Q: What does r2SCAN meta-GGA give for CdZn₅Se₆ (space group P31m, trigonal)?
A: The maximum zone-centre vibrational frequency of the computational cell is 223.1 cm^-1 and the E_mix (ref. CdSe and ZnSe, both P63mc) is 5.109 meV per atom.

Q: What does PET-MAD-S 1.6 (machine-learned potential) give for GaScSr (space group P4/nmm, tetragonal)?
A: The maximum zone-centre vibrational frequency of the computational cell is 258.6 cm^-1.

Q: What does DFT (PBEsol) give for CsCl-type GaRu?
A: The maximum zone-centre vibrational frequency of the computational cell is 264.2 cm^-1, the Hill-averaged Poisson ratio is 0.303, the polycrystalline longitudinal sound velocity is 5.879 km s⁻¹, the S-wave velocity of the polycrystalline material is 3.127 km s⁻¹ and the Debye temperature (elastic) is 438.3 K.

Task: estimate the r2SCAN meta-GGA result for Rb₂K₂SeTe (space group R3m, rhombohedral).
Answer: maximum zone-centre vibrational frequency of the computational cell 111.2 cm^-1 and E_mix (ref. Rb₄SeTe and K₄SeTe, both R3̄m) 8.949 meV per atom

Q: What does r2SCAN meta-GGA give for IrRbKCsH₆ (space group F4̄3m, cubic)?
A: The maximum zone-centre vibrational frequency of the computational cell is 2070 cm^-1.

Q: What does DFT (PBEsol) give for Lu₃LaO₆ (space group Pmn2₁, orthorhombic)?
A: The maximum zone-centre vibrational frequency of the computational cell is 588.9 cm^-1 and the E_mix (ref. La₂O₃ and Lu₂O₃, both Pnma) is 18.86 meV per atom.

Task: estimate the r2SCAN meta-GGA result for NaCl-type strontium selenide.
Answer: maximum zone-centre vibrational frequency of the computational cell 148.4 cm^-1

Q: What does PET-OMAD-S (machine-learned potential) give for Hf₅Sc (space group P6̄2m, hexagonal)?
A: The maximum zone-centre vibrational frequency of the computational cell is 199.6 cm^-1.

Task: estimate the MACE-MPA-0+D3(BJ) (machine-learned potential) result for LaScO4 (space group Cm).
Answer: maximum zone-centre vibrational frequency of the computational cell 819.7 cm^-1

Q: What does r2SCAN meta-GGA give for BaNbSbO6 (space group Cm)?
A: The maximum zone-centre vibrational frequency of the computational cell is 838.9 cm^-1 and the E_mix (ref. BaNb₂O₆ and BaSb₂O₆, both C2/m) is 22.40 meV per atom.

Q: What does PET-OMAD-S (machine-learned potential) give for MoSe3 (space group Im-3)?
A: The maximum zone-centre vibrational frequency of the computational cell is 255.3 cm^-1.

Q: What does MACE-MPA-0 (machine-learned potential) give for ordered Ge₀.₂₅Sn₀.₆₂₅Si₀.₁₂₅ (space group Cmm2, orthorhombic)?
A: The maximum zone-centre vibrational frequency of the computational cell is 289.9 cm^-1 and the E_mix (ref. GeSi₃ and GeSn₃, both Cmme) is 47.31 meV per atom.

Q: What does r2SCAN meta-GGA give for Rb2MnI4 (space group I4/mmm) (-1.5% biaxial strain in the (001) plane)?
A: The maximum zone-centre vibrational frequency of the computational cell is 161.7 cm^-1, the largest atomic spin magnetic moment is 4.552 μB, the energy relative to the unstrained structure is 1.690 meV per atom and the avg. in-plane stress (+ = tension) is -0.433 GPa.

Task: estimate the SevenNet-l3i5 (machine-learned potential) result for Pd₂B (space group I4/mcm, tetragonal).
Answer: maximum zone-centre vibrational frequency of the computational cell 372.7 cm^-1

Task: estimate the r2SCAN meta-GGA result for ZnHg₃S₂Te₂ (space group Amm2, orthorhombic).
Answer: maximum zone-centre vibrational frequency of the computational cell 243.7 cm^-1

Q: What does r2SCAN meta-GGA give for strontium triarsenide (space group C2/m, monoclinic)?
A: The maximum zone-centre vibrational frequency of the computational cell is 248.7 cm^-1.